{"compound": "HNEt2 adsorbed on hydroxylated monoclinic HfO2(-111), with 2.3 terminal OH and 2.3 bridging OH per nm²", "system": "coverage 0.76 per nm², intact", "method": "r2SCAN+rVV10", "minimum N-Hf distance between adsorbate N and surface Hf [Å]": 2.44, "shortest H-bond distance r(H···O), adsorbate N-H donor [Å]": 1.91, "largest-magnitude change in C-N bond length on adsorption (signed) [Å]": 0.037, "largest-magnitude change in C-H bond length on adsorption (signed) [Å]": -0.018, "largest-magnitude change in N-H bond length on adsorption (signed) [Å]": 0.015}